Computed values

DFT-r2SCAN gives Mg6TiO8 [Fm-3m, cubic] an atomic volume of 10 A^3/atom.
DFT-HSE06 predicts that NiMn3(PO4)4 [Pm, monoclinic] has a calculated bandgap of 0.0 eV.
r²SCAN+rVV10 predicts that Pb(PF6)F [P-1, triclinic] has a formation energy relative to the convex hull of 0.0 meV/atom, an energy of cohesion of 4.25 eV atom⁻¹, a ρ_calc of 5.67 g/cc and a ΔE_f with SOC of -2.779 eV atom⁻¹.
DFT-r2SCAN predicts that Ca3Mg2Ni7 [R-3m] has a shear modulus G of 38.4 GPa, a modulus of elasticity of 100 GPa, a Poisson's ratio ν of 0.31, a ρ_calc of 5.12 g/cc, a K of 87.9 GPa and a universal anisotropy index A^U of 0.45.
DFT-r2SCAN predicts that Y3PSe2 [Immm, orthorhombic] has an Im ε_inter at ħω = 3 eV of 2.9 and an Im ε_inter at ħω = 5 eV of 7.9.
r²SCAN+U predicts that Ni2Si(P2O7)2 [C2/c] has a ⟨V_Bader⟩(Ni) of 9.1 Å³, a ⟨V_Bader⟩(Si) of 2.6 Å³, a ⟨V_Bader⟩(P) of 2.8 Å³ and a ⟨V_Bader⟩(O) of 15.2 Å³.
DFT-r2SCAN predicts that Pd2Pt8Zn [C2/m, monoclinic] has an elastic tensor component C44 of 90.7 GPa, an elastic tensor component C55 of 56.3 GPa, an elastic tensor component C66 of 89.3 GPa, an elastic tensor component C15 of -2.6 GPa, an elastic tensor component C25 of -3.3 GPa and an elastic tensor component C35 of 8.7 GPa.
DFT-r2SCAN predicts that Pr2ZnGeO6 [R-3, rhombohedral] has an effective hole mass parallel to the ab plane of 1.8 mₑ and a hole effective mass along the c axis of 1.2 mₑ.
DFT-r2SCAN predicts that YbPd2Ge2 [I4/mmm, tetragonal] has a density of states at the Fermi energy of 0.83 per eV per atom.
DFT-r2SCAN gives KEuP4O12 [P2_1/c, monoclinic] a P 3p electron count per atom (filled states) of 1.1, a centroid of the occupied P 3p PDOS (E_VBM = 0) of -5.54 eV, an O 2p electron count per atom (filled states) of 5.0 and a centroid of the occupied O 2p PDOS (E_VBM = 0) of -2.77 eV.
DFT-r2SCAN predicts that Co2NiP [I-4, tetragonal] has a principal EFG component V_zz at the Ni site of 2.59 ×10²¹ V/m², an EFG asymmetry parameter η at the Ni site of 0.82, a magnitude of C_Q(Ni) of 10.2 MHz, a highest-frequency Ni NQR line of 5.62 MHz, a principal EFG component V_zz at the P site of 1.73 ×10²¹ V/m² and an EFG asymmetry parameter η at the P site of 0.33.
DFT-r2SCAN gives CaIrIn [P-62m] a calculated bandgap of 0.0 eV.
DFT-r2SCAN predicts that the 99Ru Mössbauer spectrum of Ta3MnRu4 [Pmmm, orthorhombic] has a mean IS (vs. metallic Ru) of -0.08 mm/s.
DFT-r2SCAN predicts that SrAg4Au2 [Cmmm] has a reflectivity (450 nm) of 63 %, a reflectivity (550 nm) of 72 %, a reflectivity (633 nm) of 71 % and a reflectivity (650 nm) of 70 %.
DFT-r2SCAN gives SrAgAuZn2 [Imm2] a Sr 4d partial density of states at the Fermi level per eV per Sr atom of 0.49, an Ag 4d partial density of states at the Fermi level per eV per Ag atom of 0.034, an Au 5d partial density of states at the Fermi level per eV per Au atom of 0.043 and a Zn 3d partial density of states at the Fermi level per eV per Zn atom of 0.005.
DFT-r2SCAN gives Na3Sc2RhO6 [C2/m, monoclinic] a conduction-band density-of-states effective mass of 7.9 mₑ, a N_C (300 K) of 5.6e+20 cm⁻³, an energy offset of the second conduction band from the first of 0.01 eV, a valence-band hole effective mass of 4.9 mₑ, a m_h* (DOS) of 7.5 mₑ and an effective DOS N_v (T = 300 K) of 5.1e+20 cm⁻³.